Mg<sub>2</sub>AlNbO<sub>6</sub> in R3, #146, neutral V<sub>Al</sub>, 40-atom supercell, referenced to the pure elements / r²SCAN (remark: doubtful: it includes the strain energy of another functional's geometry) / formation energy 12.17 eV